Computed values

crystal; space group; system; functional; remark; result
monoclinic MgBe2S3; Cc; Te-for-S substitution (next to 2 Be), 1 in 18; mBJ; -; "calculated widest gap in the density of states around E_F 3.814 eV; calculated E_LUMO − E_HOMO 3.814 eV"
hexagonal TaNi3 (0001); P63/mmc; 8.5 Å film; r2SCAN meta-GGA; -; density of states N(E) averaged over approximately E_F ± 0.2 eV 0.641 states/eV per atom
Ag2HgGeSe3Te; Cm; (010) surface, 12.6 Å film; r2SCAN meta-GGA; -; CBM depth below vacuum 5.0 eV
hexagonal Ta3NiS6; P6322; neutral Ta-site vacancy (site 1 of 2), 40-atom cell, from the pure elements; r2SCAN meta-GGA; -; E_f 4.4 eV
monoclinic Hf6CuZn5; C2/m; neutral Hf-site vacancy (next to 1 Cu and 7 Zn), 24-atom cell, from the pure elements; DFT (PBEsol); -; E_f 1.7 eV
triclinic NbSeO5; P1; Bi-for-Nb substitution (6-fold site), 1 in 4; DFT (PBEsol); -; substitution energy 6.9 eV
monoclinic Sn5Ge7; Cm; -; r2SCAN meta-GGA; -; "unit-cell edge length a 22.19 angstrom; b-axis lattice constant 4.266 angstrom; unit-cell parameter c 7.036 angstrom"
Ti4CuGaN2; P-6m2; neutral Ti vacancy (site 1 of 2), 32-atom cell; WC; -; density of states N(E) averaged over approximately E_F ± 0.4 eV 0.598 states/eV per atom
orthorhombic LaSe2; Immm; -; DFT (PBEsol); -; formation energy from the elements -1.7 eV per atom
orthorhombic Ca2MgCu4Ga3; C222; -; BEEF-vdW; -; density of states N(E) averaged over approximately E_F ± 0.4 eV 0.483 states/eV per atom
monoclinic Mn6CoNiP8; Cm; -; SG4; -; density of states N(E) averaged over approximately E_F ± 0.4 eV 0.637 states/eV per atom
triclinic HfNiZn11; P-1; neutral Zn-site vacancy (next to 2 Ni and 8 Zn), 26-atom cell; r2SCAN meta-GGA; -; "mean radial displacement of the defect's first coordination shell (positive outward) -0.104 angstrom; greatest distance moved by any host atom 0.187 angstrom"
monoclinic NiAl2 (100); C2/m; 12.8 Å film; DFT-LDA; doubtful; density of states N(E) averaged over approximately E_F ± 0.2 eV 0.526 states/eV per atom
Be2Zr; P6/mmm; -; mTASK; -; "density of states N(E) averaged over approximately E_F ± 0.2 eV 0.499 states/eV per atom; ⟨v_F⟩ 5.224 10⁵ m/s"
Co2Pt3Cu; P4/mmm; -; DFT (PBEsol); -; "unit-cell edge length a 2.685 angstrom; unit-cell parameter c 10.88 angstrom; volumetric mass density 16.24 g/cc; mean distance to the closest neighbouring atom 2.607 angstrom; minimum nearest-neighbour distance 2.588 angstrom"
Ir5Pt; Cmmm; -; MACE-MPA-0 (machine-learned potential); -; formation energy from the elements 0.0 eV per atom